Simulation summary

Crystal, Method, Remark, ΔE_diss(0 K) [eV]
reaction InFI2⁺(g) → InFI(g) + I⁺(g), ωB97M-V//ωB97X-D3(BJ), not checked against measurements, 3.04
gas-phase dissociation Sb(NMe2)3⁻ → Sb(NMe2)2⁻ + NMe2, ωB97M-V//ωB97X-D3(BJ), not checked against measurements; the ion is at best metastable, 0.91